Crystal  System  Theory  Remark  Result
interstitial O near the interface of Al2O3 on cation-terminated In0.5Ga0.5As(001)  3.0 Å into the In0.5Ga0.5As from interface 2, the lower cation-terminated (001) face of In0.5Ga0.5As against Al2O3, bonded to 1 As + 1 Ga at charge 0, bonded to 2 Al + 1 Ga at charge -2  HSE06 hybrid DFT  one site in one model; one charge is only metastable; its depth differs with its charge; this method missed its lab check  transition level above valence band of In0.5Ga0.5As (0/-2) 0.91 eV; transition level below conduction band of In0.5Ga0.5As (0/-2) -0.39 eV; transition level above valence band of amorphous Al2O3 (0/-2) 2.82 eV; transition level below conduction band of amorphous Al2O3 (0/-2) 2.62 eV
V_As near the In₀.₅Al₀.₅As/In₀.₅Ga₀.₅As(001) interface, with the In₀.₅Al₀.₅As pseudomorphic  3.7 Å from interface 1 on the In₀.₅Ga₀.₅As side, at a site with 2 Ga and 2 In nearest neighbours  HISS  one site in one model; a metastable level in HSE06; the same calculation in HSE06 missed its lab check  transition level above valence band of In0.5Ga0.5As (+3/+2) 0.16 eV
Ga on As's site near the interface of pseudomorphic In0.5Ga0.5As on InP(001)  1.0 Å into the In0.5Ga0.5As from interface 1, at a site bonded to 1 Ga + 3 In  TASK  one site in one model; one charge is only metastable; not converged with the cell's size; the same calculation in HSE06 missed its lab check  transition level above valence band of In0.5Ga0.5As (+2/+1) -0.45 eV; transition level above valence band of In0.5Ga0.5As (+1/0) -0.21 eV